Calculated properties

At the DFT-r2SCAN level, P4 Y3 Zr1 (Cmmm, orthorhombic) shows a G of 72.3 GPa, an E-modulus of 176 GPa, a lateral contraction ratio ν of 0.21, a density ρ of 4.64 g/cm^3, a bulk modulus of 103 GPa and a universal elastic anisotropy index of 0.48.